According to DFT (r2SCAN), (0001) cleavage through a layer of interstitial O in Ru [P63/mmc, #194] (O areal density 3.95 nm⁻², i.e. 1 per 4 in-plane primitive cells, uncharged cell, interlayer spacing 2.13 Å at the cut) has a rigid-body separation energy E_sep at a crack opening of 0.25 Å of 0.485 J/m^2, a rigid-body separation energy E_sep at a crack opening of 0.41 Å of 1.019 J/m^2, a rigid-body separation energy E_sep at a crack opening of 0.45 Å of 1.157 J/m^2, a rigid-body separation energy E_sep at a crack opening of 0.65 Å of 1.816 J/m^2, a rigid-body separation energy E_sep at a crack opening of 0.9 Å of 2.503 J/m^2 and a rigid-body separation energy E_sep at a crack opening of 1.4 Å of 3.380 J/m^2.
At the DFT (PBEsol) level, cleavage fracture on a (0001) plane decorated with In_Co substitutional defects in Co [P63/mmc, #194] (In areal density 4.78 nm⁻², i.e. 1 per 4 in-plane primitive cells, uncharged cell, interlayer spacing 1.98 Å at the cut) shows a rigid-body separation energy E_sep at a crack opening of 0.25 Å of 0.366 J/m^2, a rigid-body separation energy E_sep at a crack opening of 0.45 Å of 0.923 J/m^2, a rigid-body separation energy E_sep at a crack opening of 0.53 Å of 1.164 J/m^2, a rigid-body separation energy E_sep at a crack opening of 0.65 Å of 1.525 J/m^2, a rigid-body separation energy E_sep at a crack opening of 0.9 Å of 2.209 J/m^2 and a rigid-body separation energy E_sep at a crack opening of 1.4 Å of 3.187 J/m^2.
At the DFT (r2SCAN) level, cleavage along the (110) plane of ZrC [Fm-3m, #225] (cleavage across an interplanar gap of 1.67 Å, exposing Zr and C atoms on each side) shows a rigid-body separation energy E_sep at a crack opening of 0.15 Å of 0.181 J/m^2, a rigid-body separation energy E_sep at a crack opening of 0.3 Å of 0.628 J/m^2, a rigid-body separation energy E_sep at a crack opening of 0.45 Å of 1.227 J/m^2, a rigid-body separation energy E_sep at a crack opening of 0.6 Å of 1.893 J/m^2, a rigid-body separation energy E_sep at a crack opening of 0.8 Å of 2.791 J/m^2 and a rigid-body separation energy E_sep at a crack opening of 1.05 Å of 3.816 J/m^2.
According to DFT (r2SCAN), cleavage along the (100) plane of PbS [Fm-3m, #225] (cleavage across an interplanar gap of 2.99 Å, exposing Pb and S atoms on each side) has a rigid-body separation energy E_sep at a crack opening of 1.4 Å of 0.489 J/m^2, a rigid-body separation energy E_sep at a crack opening of 1.9 Å of 0.566 J/m^2, a rigid-body separation energy E_sep at a crack opening of 2.6 Å of 0.605 J/m^2, a rigid-body separation energy E_sep at a crack opening of 3.6 Å of 0.632 J/m^2 and a rigid separation energy in the large-separation limit of 0.641 J/m^2.